First-principles data

Calculations on BaCaCuF₇ (P2₁/c) with r2SCAN yield a number of electrons in occupied 5p states per Ba atom of 5.9, a mean energy of the filled barium 5p states measured from the valence band edge of -8.60 eV, a number of electrons in occupied 3d states per Cu atom of 8.7, a mean energy of the filled copper 3d states measured from the valence band edge of -3.25 eV, a number of electrons in occupied 2p states per F atom of 5.7 and a mean energy of the filled fluorine 2p states measured from the valence band edge of -1.78 eV. With r2SCAN, we obtain for Ti2Cu2AuZn2 (R-3m) a magnitude of the Ti spin magnetic moment with spin-orbit coupling of 0.63 Bohr magnetons. Calculations on CuNiSSe (R3m) with r2SCAN yield a plasma frequency ωp of 3.37 eV, a r.m.s. Fermi speed of 3.39 ×10⁵ m/s, a ρλ of 15.6 ×10⁻¹⁶ Ω m², a lowest free-carrier plasma energy of 2.17 eV, a max. plasma freq. of 3.83 eV and a resistivity–mean free path product along the best axis of 12.4 ×10⁻¹⁶ Ω m². With r2SCAN, we obtain for La₇Sr (Immm) a cell volume per atom of 40.7 Å³ per atom.